CoNi4Ir2 (C2/m) | r²SCAN | magnetic moment at the Co site 2.06 μB | magnetic moment at the Ir site 0.69 μB
Cs2 I6 Ta1 (Fm-3m, no. 225) | r²SCAN+rVV10 | magnetic moment at the Ta site 0.69 μB
Al1 Cr4 Mn5 (P4/mmm, no. 123) | r²SCAN | magnetic moment at the Al site -0.08 μB
Al1 Fe8 V3 (P3m1, no. 156) | r²SCAN | magnetic moment at the Al site -0.09 μB
F9 K3 Li2 Ru1 (P-3m1, no. 164) | r²SCAN | magnetic moment at the Ru site 1.18 μB
KPuSiSe4 (P-1) | r²SCAN+rVV10 | magnetic moment at the Pu site 4.85 μB
C15 TiCo2 (Fd-3m) | r²SCAN | magnetic moment at the Ti site -0.65 μB | magnetic moment at the Co site 1.54 μB
AcHg2F8 (I422) | r²SCAN | magnetic moment at the Hg site 0.17 μB | magnetic moment at the F site 0.08 μB
Br6 Rb1 Sr1 Ti1 (Cc, no. 9) | r²SCAN+U+rVV10 | magnetic moment at the Ti site 0.88 μB
Ca1 Ir1 La2 O6 (P21/c, no. 14) | r²SCAN | magnetic moment at the Ir site 0.49 μB
TlPbVCl6 (P312) | r²SCAN+U+rVV10 | magnetic moment at the V site 1.76 μB
Cr1 P2 S7 (C2, no. 5) | r²SCAN+rVV10 | magnetic moment at the Cr site 2.41 μB
MgCm2IrO6 (P21/c, no. 14) | r²SCAN | magnetic moment per Cm site 6.36 μB | magnetic moment at the Ir site -0.40 μB
Ce2 K2 Mn1 Se6 (C2/m, no. 12) | r²SCAN+rVV10 | magnetic moment at the Ce site 0.18 μB | magnetic moment at the Mn site 4.39 μB
Cr3CoNi12 (P4/mmm) | r²SCAN | magnetic moment at the Co site 2.16 μB
LaY2Sn (Cmcm) | r²SCAN | magnetic moment at the La site 0.26 μB | magnetic moment at the Sn site -0.05 μB
Ga1 Ni9 Sr2 (Cmmm, no. 65) | r²SCAN | magnetic moment at the Sr site -0.03 μB
Mn6Co5Ru (Immm) | r²SCAN | magnetic moment at the Ru site -0.59 μB
Ag3MnPd3O8 (C2/m) | r²SCAN | magnetic moment at the Mn site 2.53 μB
FeNi14Ir (Amm2) | r²SCAN | magnetic moment at the Fe site 3.12 μB | magnetic moment at the Ir site 0.62 μB
Co1 Mn1 Zn1 (P3m1, no. 156) | r²SCAN | magnetic moment at the Mn site 3.52 μB | magnetic moment at the Co site 1.78 μB | magnetic moment at the Zn site -0.06 μB
Co1 Ge1 H1 Yb1 (P4/nmm, no. 129) | r²SCAN | magnetic moment at the Yb site 0.31 μB
Cs1 Cu1 I8 Mn2 (P-3, no. 147) | r²SCAN+U+rVV10 | magnetic moment at the Cu site -0.41 μB | magnetic moment at the Mn site 4.42 μB
C12H8Cl2N4Ni (Fdd2, no. 43) | r²SCAN+rVV10 | magnetic moment at the Ni site 1.58 μB | magnetic moment at the Cl site 0.12 μB